{"compound": "tin adatom on ruthenium (0001)", "method": "transition-state theory on r2SCAN+rVV10", "remark": "this method missed its lab check on barriers; the program warned about an electronic state; only a scale, as the barrier is under 3 kT", "rate per path of hopping in the easiest direction (250 °C) [s⁻¹]": 1.2e+11, "rate per path of hopping in the easiest direction (400 °C) [s⁻¹]": 2.2e+11}
{"compound": "a single Ga adatom on bare Si(100), with buckled dimers (p(2×2))", "method": "transition-state theory on PBEsol with r2SCAN+rVV10's prefactor", "remark": "the same calculation in r2SCAN+rVV10 missed its lab check on barriers; the search for paths was incomplete; a saddle lies slightly off the traced path", "rate per path of hopping in the easiest direction (25 °C) [s⁻¹]": 220000, "rate per path of hopping in the easiest direction (100 °C) [s⁻¹]": 6.5e+06, "rate per path of hopping in the easiest direction (250 °C) [s⁻¹]": 3e+08}
{"compound": "silicon adatom on aluminum (110)", "method": "transition-state theory on PBEsol with r2SCAN+rVV10's prefactor", "remark": "the same calculation in r2SCAN+rVV10 missed its lab check on barriers", "rate per path of hopping in the easiest direction (25 °C) [s⁻¹]": 0.62, "rate per path of hopping in the easiest direction (100 °C) [s⁻¹]": 240, "rate per path of hopping in the easiest direction (250 °C) [s⁻¹]": 200000, "rate per path of hopping in the easiest direction (400 °C) [s⁻¹]": 8.7e+06}